Simulation summary

## MgAg2SiTe3S [P1]
GGA-PBEsol results
E_form: -0.3 eV per atom

## monoclinic PdAu2 [C2/m], -1.2% [010] uniaxial strain
MACE-MPA-0 (machine-learned potential) results
total energy per atom referenced to zero strain: 0.492 meV per atom
tension-positive uniaxial stress: -0.751 GPa